Calculated properties

We ran HSE06+D3 on C₁₈H₁₂N₄ [P1̄, No. 2] (at p = 1.5 GPa) and found that its maximum first-shell H–neighbour separation r_max is 1.091 angstrom and its volume strain εV is -10.11 %.
When Ge₂SSe₂Sn [Imm2, No. 44] is calculated with DFT-r2SCAN, the formation enthalpy is -0.23 eV atom⁻¹.
When Cd₃GeS₃Te [Amm2, No. 38] ((001)-plane biaxial strain: -4.5%, cell clamped out of plane) is calculated with HLE17, the computed Eg (direct) is 2.163 eV.
When Ag3LaGa2O6 [C2/m] (+2% uniaxial strain along [100]) is calculated with DFT-HSE06, the computed Eg (direct) is 2.222 eV, the harmonic mean of the directional hole effective masses is 1.219 m₀, the E_strain is 2.545 meV atom⁻¹ and the stress along the uniaxial loading direction (positive for tension) is 2.891 GPa.
We ran DFT-PBEsol on BaBi₂Rh₂ [I4/mmm, No. 139] and found that its formation enthalpy is -0.39 eV atom⁻¹.
We ran AM05 on ordered TaCoSi₀.₅Ge₀.₅ [Pm, No. 6] and found that its electronic density of states near the Fermi level (within about 0.2 eV) is 0.728 states/eV per atom.
We ran DFT-r2SCAN on La₃O₈ [P6̄2m, No. 189] and found that its V/N is 18.1 Å^3/atom.
We ran LC-ωPBE on MgSiO3 post-perovskite [Cmcm] (at 1.5 GPa) and found that its computed band-gap energy is 13.27 eV. As measured, MgSiO3 (enstatite, Pbca) at ambient pressure has a band gap of 8.8 eV (300 K, normal-incidence specular reflectance).
We ran DFT-r2SCAN on S₂SeSn₇Te₄ [R3m, No. 160] and found that its V/N is 29.6 Å^3/atom.
When W3Cr3C2N4 [P3m1] is calculated with TPSS, the electronic density of states near the Fermi level (within about 0.4 eV) is 0.625 states/eV per atom, the spin polarization near the Fermi level is 36.29 % and the maximum spin magnetic moment on a single atom is 2.681 μB.
We ran DFT-PBEsol on InGaZnO4 [R3m] (+1.5% shear strain between [11-20] and [1-100]) (remark: doubtful) and found that its harmonic mean of the directional hole effective masses is 1.051 m₀.
When C₂I₆Se [P2₁/m, No. 11] (at p = 3 GPa) is calculated with rev-vdW-DF2, the V/N is 31.2 Å^3/atom.
We ran DFT-PBEsol on B₄Ni₇Pt [Cmm2, No. 35] and found that its formation enthalpy is -0.30 eV atom⁻¹.
When Hf₃PtS₈ [P3̄m1, No. 164] (using the Hf₃PtSe₈ cell parameters) is calculated with HSE06+D3(BJ), the computed band-gap energy is 1.90 eV.
We ran PET-OMat-S (machine-learned potential) on Ba₂Ni₃Pt [R3̄m, No. 166] (uniaxially strained by +1% along [0001]) and found that its V/N is 19.5 Å^3/atom.
When CrC [Fm-3m] (-3% biaxial strain in the (001) plane, other dimensions held) is calculated with DFT (LDA), the electronic density of states near the Fermi level (within about 0.2 eV) is 0.956 states/eV per atom, the mean carrier speed at the Fermi energy is 3.396 10⁵ m/s and the maximum spin magnetic moment on a single atom is 0.002 μB.